DFT results

r²SCAN predicts that polar orthorhombic (Pca21) Hf0.5Zr0.5O2 with Ge on 6.25% of the cation sites ((111) film at +1% biaxial strain, one quasi-random Hf15Zr15Ge2O64 cell) (remark: not checked against measurements) has a mean static permittivity (at fixed strain) of 26.8, a static permittivity normal to the film (at fixed strain) of 26.9, a mean optical permittivity of 4.81, a static permittivity along the long axis a (at fixed strain) of 20.1, a static permittivity along b (at fixed strain) of 30.1 and a static permittivity along the polar axis c (at fixed strain) of 30.2.

r²SCAN predicts that the carbon interstitial in α-quartz SiO2 (P3221) (charge -1, C1 symmetry, atom: the defect's C, with 1 O and 2 Si as neighbours) has an on-site force constant (stiffest axis, with all other atoms held) of 45.5 eV/Å², an on-site force constant (middle axis, with all other atoms held) of 39.4 eV/Å² and an on-site force constant (softest axis, with all other atoms held) of 7.57 eV/Å².